We ran HSE06 on Cu₂HgSiS₃Se (010) (Cm) (11.6 Å thick) and found that its E_vac − E_VBM is 6.3 eV.
We ran PET-OMat-S (machine-learned potential) on Mg₃ZrPt₂ (Pmc2₁) and found that its bulk modulus K is 90 GPa.
When the (101) surface of CuAl5 (P4/mmm) (5.4 Å film) is calculated with LDA, the work function is 4.3 eV.
When Cu2SnTe2S (Cc) is calculated with PBEsol, the mean S–neighbor distance (4 nearest neighbors) is 2.320 Å and the mean Te–neighbor distance (4 nearest neighbors) is 2.659 Å.
When the (100) surface of V5Mo7 (C2/m) (6.5 Å film) is calculated with PBEsol+DMFT, the long-time d-shell moment in the paramagnet (maximum over sites) is 0.478 Bohr magnetons, the maximum instantaneous local moment of a d shell is 2.012 Bohr magnetons and the ratio of the quasiparticle effective mass to the band mass is 1.299.
When HfNbTi₂C₄ (010) (Cm) (6.3 Å thick) is calculated with r2SCAN+D3(BJ)-ATM, the work function is 3.4 eV.
When ordered PdSe₀.₅S₁.₅ (100) (P2₁) (17.3 Å thick) is calculated with rev-vdW-DF2, the E_vac − E_VBM is 4.9 eV.
When CaAl₃Ge (P1) is calculated with r²SCAN, the bulk modulus K is 60 GPa.